Simulation summary

Crystal & Case & Functional & Remark & lg(k/s⁻¹) for the reaction starting from the adsorbed state, 250 °C \\
\hline
amorphous SiO$_2$ surface with an OH density of 4.1 nm⁻² & reaction O-[C3H9Si]* + CoCp2 → O-Co(C5H5)* + [C3H9Si]C5H5 (CoCp2 = bis(cyclopentadienyl)cobalt) at a full inhibitor layer of (dimethylamino)trimethylsilane (bound by SiMe3(NMe2) + H* → SiC3H9* + C2H7N; 2.8 per nm²), less one molecule per cell,, 1.45 nm² cell, gas at 10 Pa & transition-state theory on HSE06-D3(BJ)//r²SCAN+rVV10 & not checked against measurements; a structure isn't fully relaxed; from a constrained structure, not a true saddle; one patch of a glass that a learned potential made; the slab has a lower form; with estimated vibrations & -23.3 \\